We ran r2SCAN on Th4N4Se3 in Amm2 and found that its formation energy is -2.02 eV per atom.

We ran r2SCAN+U fit to orders, Monte Carlo on RbCrF<sub>6</sub> in R-3, no. 148 and found that its Curie temperature by the fit to orders is 1 K.

When Fe<sub>2</sub>As in Amm2, no. 38 is calculated with r2SCAN, the largest atomic moment is 2.92 μB, the magnetisation is 0.52 T, the size of the spin polarisation at Fermi level is 49 % and the lead of parallel spins over the best other order is -20.7 meV per magnetic atom. In the lab, Fe2As (Cu2Sb type, P4/nmm) shows an ordered moment of 1.28 μB (for Fe, site M(I)).

We ran PBEsol+U+V (U and V by linear response) on CoSeO3·H2O in P21, no. 4 (element: Co) and found that its band gap by PBEsol+U+V is 4.27 eV.